DFT results

* Ba31YO31N [C2/m]: DFT-PBEsol formation enthalpy -2.55 eV/atom
* Ni3(BO3)2 [Pnnm]: r²SCAN+U formation enthalpy -1.90 eV/atom
* CdZn6Si42P6 [P-31m]: r²SCAN+rVV10 formation enthalpy -0.02 eV/atom
* CsOs16Si14Sb2 [I4/mmm]: DFT (r2SCAN) formation enthalpy -0.30 eV/atom
* Ga4Sb2O9 [Pbam]: hybrid DFT (HSE06) formation enthalpy -1.73 eV/atom
* Mg7Nb18O36 [Pm]: DFT-PBEsol formation enthalpy -2.56 eV/atom
* Cu2CdSiTeSe3 [Cm]: DFT (r2SCAN) formation enthalpy -0.40 eV/atom
* Ru4Ir6Sb11Te9 [P1]: DFT (r2SCAN) formation enthalpy -0.37 eV/atom
* CsHf2Sb2O [P4/mmm]: DFT (r2SCAN) formation enthalpy -1.41 eV/atom
* Sn2Nb2O7 [P-1]: r²SCAN+rVV10 formation enthalpy -2.35 eV/atom
* Na2B5C2N3 [C2221]: r²SCANh formation enthalpy -0.81 eV/atom
* SrCaBe2O4 [I-4]: r²SCAN+rVV10 formation enthalpy -2.90 eV/atom